DFT results

Q: What does HSEsol give for In$_3$ScO$_6$ (R3)?
A: The calculated bandgap energy is 3.36 eV.

Task: estimate the HSE06 hybrid DFT result for In4PAs2Sb (P3m1).
Answer: calculated bandgap energy 0.00 eV

Task: estimate the DFT-LDA result for Zr$_2$PbBaO$_6$ (Amm2).
Answer: calculated bandgap energy 3.37 eV

Task: estimate the HSE06+D3(BJ) result for ZnSnO$_2$ (Pm).
Answer: calculated bandgap energy 0.75 eV

Task: estimate the HSE03 result for a 2D slab of SnWSe$_4$.
Answer: calculated bandgap energy 0.00 eV

Task: estimate the revPBE result for TiSnSr$_2$O$_6$ (Pmm2).
Answer: calculated bandgap energy 2.40 eV

Task: estimate the GW (G0W0 from PBE) result for hexagonal Na3Sb (P63/mmc).
Answer: calculated bandgap energy 1.02 eV
Measurements on it find a band gap of 1.1 eV (hexagonal, Na3As type, n-type).

Task: estimate the LAK result for PbHfSr$_2$O$_6$ (C2/m).
Answer: calculated bandgap energy 2.60 eV

Task: estimate the GGA-PBEsol result for Na3SbAs2Br2 (Fmm2).
Answer: calculated bandgap energy 0.00 eV

Task: estimate the DFT-LDA result for ordered TiNiGe$_{0.5}$Si$_{0.5}$ (P2$_1$/m) (+1% equibiaxial strain in (010)).
Answer: calculated bandgap energy 0.00 eV

Q: What does DFT-LDA give for InSbSe2Te (R3m) (remark: doubtful: the gap is so narrow that the bands may be crossed or inverted)?
A: The calculated bandgap energy is 0.03 eV.

Task: estimate the RPBE result for CoFeSi$_4$ (R$\bar{3}$m) (under an applied pressure of 15 GPa).
Answer: calculated bandgap energy 0.00 eV

Task: estimate the GW (G0W0 from PBEsol) result for TiO$_2$ (anatase) (-1.2% equibiaxial strain in (001)).
Answer: calculated bandgap energy 3.77 eV
As measured, unstrained TiO2 (anatase, I41/amd) has a band gap of 3.2 eV.

Task: estimate the DFT-LDA result for GeCSi$_2$O$_8$ (P3).
Answer: calculated bandgap energy 3.93 eV

Q: What does TPSS give for Al$_2$RhRu (P4/mmm) (uniaxial strain ∥ [110]: -2%)?
A: The calculated bandgap energy is 0.00 eV.

Task: estimate the HSE06 hybrid DFT result for ordered Mg$_{0.75}$Zn$_{0.25}$Se (P3m1) (fixed Cd$_3$ZnSe$_4$ cell).
Answer: calculated bandgap energy 2.80 eV